Calculated properties

LDA gives a nanosheet of Sn2Ge2S3Te [Pm] (number of layers: 2) (remark: doubtful) an ionization potential of 4.9 eV.
HSE06@PBE predicts that a nanosheet of SiC [P-6m2] (1L) has an ionization potential of 5.5 eV. In experiments on SiC (phase not stated), the ionisation energy is 6.46 eV (p-type; sum of electron affinity and band gap).